DFT results

crystal; symmetry; case; functional; remark; electron work function [eV]
AsBrMo; R3m, no. 160; two-dimensional crystal, 2-layer slab; r2SCAN+rVV10; doubtful; 6.10